DFT results

BeIrTi₂ (111) surface [#225]
functional: r²SCAN
specific surface energy: 2.0 J/m^2

Bi₂O₄₈Sn₁₇Ti₅ [#5]
functional: r²SCANh
theoretical SOC-corrected band gap: 1.88 eV
energy relative to competing phases: 51 meV per atom